{"formula": "the coincidence interface of RuAl(110) with Al-terminated α-Al2O3(0001)", "case": "matched at 8:5 surface cells, rotated by 0°, Al2O3 strained by 2.3% and 0.3%", "xc": "r2SCAN", "remark": "not checked against measurements; an idealized interface; a lower structure may exist; the conductor's atoms have changed the termination; the interface was relaxed in a higher electronic state; its electronic or magnetic state is unsure", "work of cleaving inside the RuAl, leaving its interfacial layer attached [J/m^2]": 4.31}